Calculated properties

crystal  space group  functional  m_e* [m_0]
C12H8F6O3  P-1  r2SCAN+rVV10  5.20
Nb4Ag2O11  R3c  r²SCAN  2.00
CaHPO3·H2O  P21/c  r2SCAN+rVV10  1.90
KCmS4  P4/nbm  r²SCAN  0.79
TbDyCu2O4  P-3m1  r²SCAN  0.78
CrLi3O4  P212121  r2SCAN+U  22.00
VPbLi2Cl6  R3  r2SCAN+U  2.10
SnKAs  P63mc  r2SCAN+rVV10  0.12
ZnK2O2  Ibam  r²SCAN  0.39
Na3PO3S  R3c  r²SCAN  0.43
V2SiO4  Fd-3m  r2SCAN+U  1.40
ULa3Rb4Se8  R-3m  r2SCAN+rVV10  0.70
cubic HoKRb2F6  -  r²SCAN  0.54
CuLuCaSe2S  Cmcm  r²SCAN  0.59
InBeF5  C2/c  r²SCAN  0.67
C6H4Cl3N  P21  r2SCAN+rVV10  7.40
Sr2CuO2(CO3)  I4/m  r²SCAN  1.10
MnN2H4SO4  Pccn  r²SCAN  32.00
TiTl2Cl4F2  C2/m  r2SCAN+rVV10  2.70
C12H8MnN6O5  P-1  r2SCAN+rVV10  5.50
MnLi2NaBr6  P1  r2SCAN+U+rVV10  2.80
CsNaZnTe2  C2/c  r2SCAN+rVV10  0.40
HgPbRb2F6  Fm-3m  r²SCAN  0.59
Na2MgAlF7  Imma  r²SCAN  0.58
CrAc2O6  C2/c  r²SCAN  10.00
GeRuTe  P21/c  r²SCAN  0.80
VSnLi2Br6  R3  r2SCAN+U+rVV10  2.50
LiMo3O16P3  P-1  r2SCAN+U  8.30
InScNa2Se4  P2/m  r²SCAN  0.40
Pm6TeO12  R-3  r²SCAN  0.85
Tl2UBr5Cl  I4mm  r2SCAN+rVV10  16.00
LaK3O3  Imma  r²SCAN  0.63